{"formula": "hexagonal Cr₂Ta", "sg": "P6₃/mmc", "xc": "DFT (PBE)", "bulk modulus K [GPa]": 243}